DFT results

monoclinic β-Ga2O3 (C2/m) with 1.67% of the Ga atoms replaced by Bi (6.3×10²⁰ cm⁻³), periodic neutral impurity centers, 6 O in the first coordination shell, pristine r2SCAN lattice vectors, non-SOC calculation
functional: r2SCAN
remark: not checked against measurements
computed centroid of the Bi s-derived gap state above the VBM: 1.24 eV
computed onset of the Bi s impurity band in the band gap, measured from the valence band top: 1.18 eV
computed upper band edge of the Bi s-derived gap state, measured from the VBM: 1.26 eV
occupation of the in-gap Bi s state: 100 %
share on Bi of the Bi s level in the gap: 27 %